[HSE06+TS (on r²SCAN+rVV10's structures)] 1T-Sc₂CCl₂, scheme: MBD-FI, parts: layers: E_exf (HSE06+TS) = 31.1 meV/Å^2